Simulation summary

Within r²SCAN+rVV10, Pb substituting for Sc in Lu2ScAlO6 (R3) (1 in 4) is found to have a ΔE_sub of 8.05 eV.
Within DFT-r2SCAN, the point defect In(Ga) in MgAu2Ga (P63/mmc) (1 in 8) is found to have a ΔE_sub of 0.16 eV.
Sn substituting for Al in Co2FeAl (Fm-3m) (1 in 8) was studied in r²SCAN+rVV10, where its ΔE_sub equals 1.31 eV.
Within DFT-PBEsol, the point defect Y(Zr) (next to 4 Co and 3 Ni) in Zr4CoNi3 (Pmm2) (1 in 16) is found to have a ΔE_sub of 0.61 eV.
The point defect Au(Hg) (next to 1 Se and 3 Te) in Cd4Hg2Se3Te3 (P3m1) (1 in 6) was studied in optB88-vdW (remark: doubtful: it includes the strain energy of another functional's geometry), where its ΔE_sub equals 1.27 eV.
The point defect Bi(Zn) in kesterite-type Cu2ZnSnS4 (1 in 4) was studied in DFT-HSE06 (remark: doubtful: it includes the strain energy of another functional's geometry), where its ΔE_sub equals 3.56 eV.
Within DFT-r2SCAN, Sb substituting for Sn in Zr5Sn3P (P63/mcm) (1 in 12) is found to have a ΔE_sub of -0.50 eV.
Hg substituting for In in MgIn2Ga2 (P4/mbm) (1 in 12) was studied in AM05 (remark: doubtful: it includes the strain energy of another functional's geometry), where its ΔE_sub equals -0.28 eV.
Cd substituting for Cu in CuInSi2O6 (R3) (1 in 4) was studied in DFT-r2SCAN, where its ΔE_sub equals 0.62 eV.
The point defect Pb(Ba) in BaZrO3 (Imma) (1 in 8) was studied in optB86b-vdW (remark: doubtful: it includes the strain energy of another functional's geometry), where its ΔE_sub equals 4.37 eV.
Within DFT-PBEsol, the point defect Ge(As) (site 2 of 3) in In5PAs3Sb (C2) (1 in 9) is found to have a ΔE_sub of 1.13 eV.
Te substituting for At (site 3 of 3) in TaAt4 (C2/m) (1 in 24) was studied in r²SCAN+D3(BJ), where its ΔE_sub equals 1.13 eV.
Within SevenNet-l3i5 (machine-learned potential), the point defect Au(Al) in D03 Fe3Al (1 in 8) is found to have a ΔE_sub of 1.87 eV.
Na substituting for Ge (6-fold site) in gamma-Ge3N4 (Fd-3m) (1 in 12) was studied in DFT-HSE06 (remark: doubtful: it includes the strain energy of another functional's geometry), where its ΔE_sub equals 6.28 eV.
Within DFT (LDA), the point defect Si(Ge) (site 2 of 3) in Sn3Ge5 (Fmm2) (1 in 20) is found to have a ΔE_sub of 0.16 eV.
The point defect Ge(P) in BaNi2P2O8 (R-3) (1 in 8) was studied in BEEF-vdW (remark: not the ground state; doubtful: it includes the strain energy of another functional's geometry), where its ΔE_sub equals 3.87 eV.